DFT results

We ran DFT (r2SCAN) on an O atom (bonded to 2 In and 2 Zn; to 2 In, 1 Ga and 2 Zn without the defect; 2.66 Å from the defect) at an O vacancy (charge +2; the missing O was bonded to 2 In and 2 Zn; nearest metals Zn at 2.2 Å, In at 2.5 Å, Zn at 2.6 Å, In at 2.7 Å and Zn at 3.6 Å) in amorphous InGaZnO_x (In/Ga/Zn molar ratio 3/1/1) (remark: such values missed their lab check; a learned potential made the glass) and found that its ¹⁷O quadrupolar coupling constant C_Q is -1.67 MHz and its asymmetry η_Q of the quadrupole coupling tensor is 0.70. We ran rev-vdW-DF2 on the reaction NH3* + I* → NH2* + HI* on Al-terminated D023-ZrAl3(110) (remark: not checked against measurements) and found that its energy of reaction with all species adsorbed separately is 1.00 eV. When the F-N pair (FO–NO) in m-zirconium oxide (charge -1, spin 1/2, on the O site with 4 Zr at a mean 2.21 Å and the O site with 3 Zr at a mean 2.09 Å, about C1 symmetry, nucleus: Zr with 7 O at 2.08 to 2.26 Å, 3.24 Å from the atom with the most spin) is calculated with PBEsol on HSE06 geometries, the local spin population from Voronoi analysis is 0.151 electrons. When intact adsorbed N2O on clean (101̄0) surface of GaN (coverage 1.01 per nm²) is calculated with r2SCAN on r2SCAN+rVV10 geometries, the vacuum-level shift upon adsorption (vs. the adsorbate-free surface) is 0.88 eV. When the B-B pair (BMg–BMg) in magnesia (charge -1, C2v symmetry, local vibrational mode: the highest of 5, shared by the defect's B and B) is calculated with RPBE at r2SCAN's lattice (remark: its lab check passed, but had no case like this), the wave number within the harmonic approximation is 1413 cm^-1. When the reaction GeH4(g) → GeH3* + H* (dissociative adsorption) at the two atoms of one dimer (bare Si and bare Si) on otherwise H-covered cubic SiC(001)-2×1 (3C polytype) (1.52 nm² cell) is calculated with r2SCAN+rVV10, the transition-state interatomic distance of the Ge–Si bond made in the reaction is 3.30 angstrom, the transition-state interatomic distance of the H–Si bond made in the reaction is 1.59 angstrom, the R(Ge-H) in the transition-state geometry, bond broken is 1.88 angstrom and the ν_i(TS), lower bound is 351 cm^-1. When orthorhombic Pca2₁ Hf₀.₅Zr₀.₅O₂ ((011) film at -2% biaxial strain, one quasi-random Hf16Zr16O64 cell, uniform polarization reversal with the polar and spacer layers swapping roles) is calculated with r2SCAN+rVV10 (remark: not checked against measurements), the barrier height for polarization switching is 52.8 meV per formula unit, the P_s along c (ΔP/2) is 57.5 μC cm⁻² and the spontaneous polarisation normal to the film surface, P_s,⊥ is 41.4 μC cm⁻². When aqueous-phase Si–C bond cleavage by H2O in a Si(CH₃)(OH)₂-CH₃ cluster model of low-k organosilicate glass (3 further explicit waters, in pure water, dissociative path) is calculated with ωB97M-V/C-PCM//B3LYP-D4 (remark: this method missed its lab check; the change with temperature is unreliable), the log10 of the pseudo-first-order Eyring rate constant per bond in s⁻¹ at 80 °C in pure water is -19.4 and the log10 of the pseudo-first-order Eyring rate constant per bond in s⁻¹ at 160 °C in pure water is -15.1.